Calculated properties

gas-phase reaction Co(Me-amd)2 → CoH(Me-amd) + CH3NC(CH3)NCH2, Me-amd: N,N'-dimethylacetamidinate
functional: transition-state theory on r2SCAN-D4//ωB97M-V with Lindemann falloff
remark: the same calculation in ωB97M-V missed its lab check on main-group rates; the saddle lies below the separated products; a ground state's spin is unsure; a bond opens before this saddle, over an unknown barrier
log10 of an upper bound on the rate constant in s⁻¹ (300 °C, in 100 Pa of N2): -4.3

gas-phase reaction Zn(C2H5)2 → Zn(C2H5) + C2H5
functional: a collision-limit estimate on PBE0-D3(BJ) with Lindemann falloff
remark: not checked against measurements
log10 of an upper bound on the rate constant in s⁻¹ (300 °C, in 100 Pa of N2): -4.3